Calculated properties

Crystal & Symmetry & Theory & Result \\
\hline
Br2 H1 Tl1 & #140 & r2SCAN+rVV10 & VB1–VB2 splitting 0.69 eV \\
F6 K1 Na1 Rh1 & #149 & DFT-r2SCAN & ⟨V$_{Bader}$⟩(K) 20.5 Å^3; ⟨V$_{Bader}$⟩(Na) 8.3 Å^3; ⟨V$_{Bader}$⟩(Rh) 10.5 Å^3; ⟨V$_{Bader}$⟩(F) 17.0 Å^3 \\